When rhombohedral NiGeO3 (R-3) is calculated with r²SCAN+U, the rms displacement at 298 K (Ni, c) is 0.063 Å, the rms displacement at 298 K (Ni, perpendicular to c) is 0.060 Å, the rms displacement at 298 K (Ge, c) is 0.058 Å, the rms displacement at 298 K (Ge, perpendicular to c) is 0.051 Å, the rms displacement at 298 K (O, c) is 0.067 Å and the rms displacement at 298 K (O, perpendicular to c) is 0.062 Å.
We ran r²SCAN+rVV10 on AgGaGeSe4 (I-4) and found that its rms displacement at 298 K (Ag, c) is 0.150 Å, its rms displacement at 298 K (Ag, perpendicular to c) is 0.150 Å, its rms displacement at 298 K (Ga, c) is 0.106 Å, its rms displacement at 298 K (Ga, perpendicular to c) is 0.118 Å, its rms displacement at 298 K (Ge, c) is 0.100 Å and its rms displacement at 298 K (Ge, perpendicular to c) is 0.101 Å.
When monoclinic KNiAl2(PO4)3·2H2O (C2/c) is calculated with r²SCAN+U, the rms displacement at 298 K (P, a) is 0.068 Å, the rms displacement at 298 K (P, b) is 0.073 Å, the rms displacement at 298 K (P, c) is 0.068 Å, the rms displacement at 298 K (O, a) is 0.099 Å, the rms displacement at 298 K (O, b) is 0.094 Å and the rms displacement at 298 K (O, c) is 0.100 Å.
We ran r²SCAN+rVV10 on monoclinic K3BP2 (C2/c) and found that its rms displacement at 298 K (K, a) is 0.185 Å, its rms displacement at 298 K (K, b) is 0.162 Å, its rms displacement at 298 K (K, c) is 0.168 Å, its rms displacement at 298 K (B, a) is 0.133 Å, its rms displacement at 298 K (B, b) is 0.132 Å and its rms displacement at 298 K (B, c) is 0.129 Å.
We ran r²SCAN+rVV10 on rhombohedral TiSb3S8 (R-3m) and found that its rms displacement at 298 K (Ti, c) is 0.152 Å, its rms displacement at 298 K (Ti, perpendicular to c) is 0.089 Å, its rms displacement at 298 K (Sb, c) is 0.136 Å, its rms displacement at 298 K (Sb, perpendicular to c) is 0.086 Å, its rms displacement at 298 K (S, c) is 0.117 Å and its rms displacement at 298 K (S, perpendicular to c) is 0.110 Å.
We ran r²SCAN+U on rhombohedral Ag2Mn(BO3)2 (R-3) and found that its rms displacement at 298 K (O, c) is 0.104 Å and its rms displacement at 298 K (O, perpendicular to c) is 0.077 Å.
We ran r²SCAN on monoclinic potassium chromium tin sulfide (KCrSnS4) (Pm) and found that its rms displacement at 298 K (K, a) is 0.245 Å, its rms displacement at 298 K (K, b) is 0.131 Å, its rms displacement at 298 K (K, c) is 0.137 Å, its rms displacement at 298 K (Cr, a) is 0.077 Å, its rms displacement at 298 K (Cr, b) is 0.076 Å and its rms displacement at 298 K (Cr, c) is 0.105 Å.
When orthorhombic BaMo2O5(SeO3)2 (Cmc2_1) is calculated with r²SCAN, the rms displacement at 298 K (Ba, a) is 0.097 Å, the rms displacement at 298 K (Ba, b) is 0.120 Å, the rms displacement at 298 K (Ba, c) is 0.109 Å, the rms displacement at 298 K (Mo, a) is 0.078 Å, the rms displacement at 298 K (Mo, b) is 0.102 Å and the rms displacement at 298 K (Mo, c) is 0.097 Å.
We ran r²SCAN on rhombohedral sodium barium tantalum oxide (NaBa3TaO6) (R-3c) and found that its rms displacement at 298 K (Na, c) is 0.086 Å, its rms displacement at 298 K (Na, perpendicular to c) is 0.118 Å, its rms displacement at 298 K (Ba, c) is 0.084 Å, its rms displacement at 298 K (Ba, perpendicular to c) is 0.085 Å, its rms displacement at 298 K (Ta, c) is 0.065 Å and its rms displacement at 298 K (Ta, perpendicular to c) is 0.065 Å.
When K2Si4O9 (P63/m) is calculated with r²SCAN, the rms displacement at 298 K (K, c) is 0.113 Å, the rms displacement at 298 K (K, perpendicular to c) is 0.117 Å, the rms displacement at 298 K (Si, c) is 0.062 Å, the rms displacement at 298 K (Si, perpendicular to c) is 0.062 Å, the rms displacement at 298 K (O, c) is 0.094 Å and the rms displacement at 298 K (O, perpendicular to c) is 0.085 Å.
We ran r²SCAN on hexagonal BaHfSi3O9 (P-6c2) and found that its rms displacement at 298 K (O, c) is 0.102 Å and its rms displacement at 298 K (O, perpendicular to c) is 0.089 Å.
We ran r²SCAN on hexagonal platinum chromium oxide (Pt3CrO8) (P6_3mc) and found that its rms displacement at 298 K (Pt, c) is 0.061 Å, its rms displacement at 298 K (Pt, perpendicular to c) is 0.048 Å, its rms displacement at 298 K (Cr, c) is 0.061 Å, its rms displacement at 298 K (Cr, perpendicular to c) is 0.059 Å, its rms displacement at 298 K (O, c) is 0.076 Å and its rms displacement at 298 K (O, perpendicular to c) is 0.068 Å.
When tetragonal YScOSe2 (P4/nmm) is calculated with r²SCAN, the rms displacement at 298 K (Se, c) is 0.103 Å and the rms displacement at 298 K (Se, perpendicular to c) is 0.100 Å.
When monoclinic barium calcium aluminum phosphide (Ba2CaAl2P4) (C2/m) is calculated with r²SCAN+rVV10, the rms displacement at 298 K (Ba, a) is 0.102 Å, the rms displacement at 298 K (Ba, b) is 0.103 Å, the rms displacement at 298 K (Ba, c) is 0.104 Å, the rms displacement at 298 K (Ca, a) is 0.097 Å, the rms displacement at 298 K (Ca, b) is 0.088 Å and the rms displacement at 298 K (Ca, c) is 0.092 Å.
When Sr3CaTe4 (Cmmm) is calculated with r²SCAN+rVV10, the rms displacement at 298 K (Te, a) is 0.104 Å, the rms displacement at 298 K (Te, b) is 0.104 Å and the rms displacement at 298 K (Te, c) is 0.104 Å.
When monoclinic BaSrMgSi2O7 (P2_1) is calculated with r²SCAN, the rms displacement at 298 K (Mg, a) is 0.086 Å, the rms displacement at 298 K (Mg, b) is 0.075 Å, the rms displacement at 298 K (Mg, c) is 0.075 Å, the rms displacement at 298 K (Si, a) is 0.070 Å, the rms displacement at 298 K (Si, b) is 0.072 Å and the rms displacement at 298 K (Si, c) is 0.071 Å.
When orthorhombic FeSeS (Pmn2_1) is calculated with r²SCAN, the rms displacement at 298 K (S, a) is 0.061 Å, the rms displacement at 298 K (S, b) is 0.060 Å and the rms displacement at 298 K (S, c) is 0.058 Å.
When ZnNi4O5 (Immm) is calculated with r²SCAN+U, the rms displacement at 298 K (Zn, a) is 0.070 Å, the rms displacement at 298 K (Zn, b) is 0.067 Å, the rms displacement at 298 K (Zn, c) is 0.070 Å, the rms displacement at 298 K (Ni, a) is 0.060 Å, the rms displacement at 298 K (Ni, b) is 0.061 Å and the rms displacement at 298 K (Ni, c) is 0.061 Å.
When alpha-BiNbO4 is calculated with r²SCAN, the rms displacement at 298 K (Bi, a) is 0.088 Å, the rms displacement at 298 K (Bi, b) is 0.092 Å, the rms displacement at 298 K (Bi, c) is 0.079 Å, the rms displacement at 298 K (Nb, a) is 0.064 Å, the rms displacement at 298 K (Nb, b) is 0.067 Å and the rms displacement at 298 K (Nb, c) is 0.072 Å.
We ran r²SCAN on rhombohedral zinc indium gallium oxide (Zn3InGaO6) (R3m) and found that its rms displacement at 298 K (O, c) is 0.077 Å and its rms displacement at 298 K (O, perpendicular to c) is 0.077 Å.
When tetragonal Ni3RhAl4 intermetallic (P4/mmm) is calculated with r²SCAN, the rms displacement at 298 K (Ni, c) is 0.076 Å, the rms displacement at 298 K (Ni, perpendicular to c) is 0.080 Å, the rms displacement at 298 K (Rh, c) is 0.064 Å, the rms displacement at 298 K (Rh, perpendicular to c) is 0.055 Å, the rms displacement at 298 K (Al, c) is 0.068 Å and the rms displacement at 298 K (Al, perpendicular to c) is 0.070 Å.
When Ba(PF6)F (P-1) is calculated with r²SCAN, the rms displacement at 298 K (F, a) is 0.152 Å, the rms displacement at 298 K (F, b) is 0.149 Å and the rms displacement at 298 K (F, c) is 0.158 Å.
We ran r²SCAN+rVV10 on triclinic Ag3Cr(NH3)6(CN)6·2H2O (P-1) and found that its rms displacement at 298 K (Ag, a) is 0.208 Å, its rms displacement at 298 K (Ag, b) is 0.225 Å, its rms displacement at 298 K (Ag, c) is 0.191 Å, its rms displacement at 298 K (Cr, a) is 0.137 Å, its rms displacement at 298 K (Cr, b) is 0.123 Å and its rms displacement at 298 K (Cr, c) is 0.148 Å.
When orthorhombic manganese scandium aluminum sulfide (MnScAlS4) (Imma) is calculated with r²SCAN, the rms displacement at 298 K (Mn, a) is 0.109 Å, the rms displacement at 298 K (Mn, b) is 0.113 Å, the rms displacement at 298 K (Mn, c) is 0.114 Å, the rms displacement at 298 K (Sc, a) is 0.095 Å, the rms displacement at 298 K (Sc, b) is 0.085 Å and the rms displacement at 298 K (Sc, c) is 0.094 Å.